Calculated properties

## 4H-SiC, (C_Si + Ga_Si) complex, most stable geometry for each charge state
HSE06 results
remark: not checked against measurements
algebraically smallest eigenvalue of Pij, the elastic dipole tensor, in the 0 charge state (positive if the crystal expands): -13.0 eV
intermediate principal elastic dipole component, charge 0 (sign convention: positive = expansive): -6.2 eV
P1 in the 0 charge state (elastic dipole principal values ordered P1 ≥ P2 ≥ P3, positive for dilatation of the crystal): -5.5 eV

## beta-Si3N4, (Hf_Si + Hf_Si) complex, most stable geometry for each charge state
r2SCAN results
remark: not checked against measurements
lowest eigenvalue of the elastic dipole tensor in charge state -2, with the Fermi level at the VBM (positive for lattice expansion): 26.6 eV
intermediate principal value of the elastic dipole tensor (positive = expansive) for charge state -2, Fermi level at the VBM: 40.1 eV
largest principal elastic dipole component, q = -2, Fermi level referenced to and set at the VBM (positive sign for lattice dilation): 50.3 eV

## α-Al2O3 (R-3c), Mg on Al's site next to Si on Al's site, in its lowest form at each charge
HSEsol results
remark: not checked against measurements
algebraically smallest eigenvalue of Pij, the elastic dipole tensor, in the 0 charge state (positive if the crystal expands): 1.3 eV
intermediate principal elastic dipole component, charge 0 (sign convention: positive = expansive): 1.3 eV
P1 in the 0 charge state (elastic dipole principal values ordered P1 ≥ P2 ≥ P3, positive for dilatation of the crystal): 1.4 eV

## Ge, (Vac_Ge + H_i) complex, most stable geometry for each charge state
HSE06 results
lowest eigenvalue of the elastic dipole tensor in charge state -2, with the Fermi level at the VBM (positive for lattice expansion): -10.2 eV
intermediate principal value of the elastic dipole tensor (positive = expansive) for charge state -2, Fermi level at the VBM: -1.9 eV
largest principal elastic dipole component, q = -2, Fermi level referenced to and set at the VBM (positive sign for lattice dilation): -0.6 eV

## Si2N2O (Cmc21), C on N's site next to a vacancy of N, in its lowest form at each charge
DD-r2SCAN results
remark: the supercell may bias an open shell's anisotropy; not checked against measurements
lowest eigenvalue of the elastic dipole tensor in charge state -1, with the Fermi level at the VBM (positive for lattice expansion): -10.9 eV
intermediate principal value of the elastic dipole tensor (positive = expansive) for charge state -1, Fermi level at the VBM: 4.4 eV
largest principal elastic dipole component, q = -1, Fermi level referenced to and set at the VBM (positive sign for lattice dilation): 17.1 eV

## ZnO, (Ag_Zn + Li_i) complex, most stable geometry for each charge state
HSE06 results
remark: not checked against measurements
algebraically smallest eigenvalue of Pij, the elastic dipole tensor, in the 0 charge state (positive if the crystal expands): 9.9 eV
intermediate principal elastic dipole component, charge 0 (sign convention: positive = expansive): 10.7 eV
P1 in the 0 charge state (elastic dipole principal values ordered P1 ≥ P2 ≥ P3, positive for dilatation of the crystal): 11.9 eV

## baddeleyite-type HfO2, (Ti_Hf + Y_Hf) complex, most stable geometry for each charge state
HSE06 results
remark: the pair may not be bound; the supercell may bias an open shell's anisotropy; not checked against measurements
lowest eigenvalue of the elastic dipole tensor in charge state -3, with the Fermi level at the VBM (positive for lattice expansion): 8.0 eV
intermediate principal value of the elastic dipole tensor (positive = expansive) for charge state -3, Fermi level at the VBM: 11.3 eV
largest principal elastic dipole component, q = -3, Fermi level referenced to and set at the VBM (positive sign for lattice dilation): 24.2 eV

## β-Ga2O3 (C2/m, no. 12), (C_O + Sn_Ga) complex, most stable geometry for each charge state
HSE06 results
remark: not checked against measurements
lowest eigenvalue of the elastic dipole tensor in charge state +1, with the Fermi level at the VBM (positive for lattice expansion): -0.1 eV
intermediate principal value of the elastic dipole tensor (positive = expansive) for charge state +1, Fermi level at the VBM: 16.6 eV
largest principal elastic dipole component, q = +1, Fermi level referenced to and set at the VBM (positive sign for lattice dilation): 17.9 eV

## zircon (ZrSiO4), B_i, in the lowest-energy configuration along its migration path
HSE06 results
remark: a rival form or path lies close; not checked against measurements
lowest eigenvalue of the elastic dipole tensor in charge state -1, with the Fermi level at the VBM (positive for lattice expansion): 8.6 eV
intermediate principal value of the elastic dipole tensor (positive = expansive) for charge state -1, Fermi level at the VBM: 25.6 eV
largest principal elastic dipole component, q = -1, Fermi level referenced to and set at the VBM (positive sign for lattice dilation): 30.8 eV